Simulation summary

Task: estimate the r²SCAN+rVV10 result for the (110) Pd15OsLa16Sb32 surface (space group I-42m).
Answer: surface formation energy 1.05 J m-2

Q: What does r2SCAN give for the (001) Ga3CuHf3 surface (space group Cmcm)?
A: The WF is 4.28 eV.

Task: estimate the r2SCAN result for V3OsIn12O28 (space group Imm2).
Answer: max. atomic moment 1.05 Bohr magnetons, saturation magnetic polarisation Js 0.00 T and ferromagnetic stabilization energy relative to the lowest competing magnetic order -9 meV per magnetic atom

Q: What does r2SCAN give for O at an interstitial site in Mn5Si3-type Zr5Si3?
A: The binding energy of a single interstitial O atom is 5.80 eV, the ΔV on adding one O atom is -4.6 Å3 and the total magnetic moment of the cell with one extra O atom relative to the pristine cell is 0.00 Bohr magnetons.

Q: What does r2SCAN give for HgMg4S5 (space group I-4)?
A: The self-trapped hole (STH) binding energy is 0.35 eV and the position of the hole polaron level relative to the valence band edge is 1.42 eV.

Q: What does r2SCAN give for Zn5Ni (space group P-62m)?
A: The ΔEf is -0.11 eV/atom.

Q: What does r²SCAN+rVV10 give for Hg8Cd7MoTe8S8 (space group P1)?
A: The ρ is 6.60 g cm⁻³ and the E_coh is 2.37 eV/atom.

Q: What does r2SCAN give for the (100) W8PdBa7O32 surface (space group P1) (remark: may be polar)?
A: The surface formation energy is 0.54 J m-2.

Task: estimate the r²SCAN+rVV10 result for In2SbAs (space group I-42d).
Answer: bulk modulus K 52 GPa

Q: What does r²SCAN+rVV10 give for the (0001) surface of molybdenum sulfide selenide (MoSeS) (space group P-3m1)?
A: The ionization potential is 6.02 eV.

Q: What does a search for surface states (r²SCAN) give for CdSb-type zinc monoarsenide (remark: may differ on a face or cut of like energy)?
A: The theoretical energy depth to which empty surface states extend into the bandgap is 0.00 eV, the theoretical in-gap extent of occupied surface states above the bulk VBM is 0.00 eV and the theoretical energy range of the band gap covered by surface states is 0.00 eV.

Task: estimate the r2SCAN result for Ti3Cu4Ga4 (space group Immm).
Answer: bulk modulus K 135 GPa

Task: estimate the r²SCAN+rVV10 result for the (114) Be4Te3Se surface (space group P-4m2).
Answer: ionization potential 5.63 eV

Q: What does r²SCAN+rVV10 give for Cd3MgSr3 (space group C2/m)?
A: The mean atomic volume is 33.1 Å3/atom.

Task: estimate the r²SCAN+rVV10 result for Rh3InSnSe2 (space group R-3m).
Answer: mean atomic volume 18.5 Å3/atom

Q: What does r2SCAN give for dhcp samarium?
A: The ρ is 7.33 g cm⁻³ and the DOS at the Fermi level is 1.16 per eV per atom.
As measured, Sm (α-Sm (rhombohedral), R-3m) has a density of 7.536 g/cm³ (298 K).

Task: estimate the r²SCAN+rVV10 result for Sr2TeS (space group R-3m).
Answer: theoretical energy band gap 1.98 eV

Task: estimate the r2SCAN result for ThCu6Si2 (space group P4/mmm).
Answer: ρ 8.62 g cm⁻³, formation energy with respect to competing phases 37 meV atom⁻¹, E_coh 4.59 eV/atom and DOS at the Fermi level 0.40 per eV per atom

Q: What does r2SCAN give for the (041) Ga4Rh2Sc5 surface (space group Pbam)?
A: The surface formation energy is 1.42 J m-2.

Task: estimate the r2SCAN result for silver indium selenide (AgInSe2) (space group R-3m).
Answer: lowest E_f (antisite pair) 0.49 eV

Q: What does r2SCAN give for Ca as a dilute alloying solute in pentaniobium trisilicide (Nb5Si3) (space group I4/mcm)?
A: The enthalpy of dissolution per Ca atom is 1.10 eV, the solution enthalpy ΔH_sol of Ca at the solid solubility limit is 1.83 eV and the volume change per Ca solute atom is 8.6 Å3.

Q: What does r2SCAN give for Rh4ThB4 (space group P4_2/nmc)?
A: The net spin moment is 0.00 Bohr magnetons per atom.

Q: What does r2SCAN give for the (301) surface of HfWRe (space group Imma)?
A: The WF is 4.00 eV.

Task: estimate the PBEsol result for AuTi3O (space group Pm-3m).
Answer: mean atomic volume 13.6 Å3/atom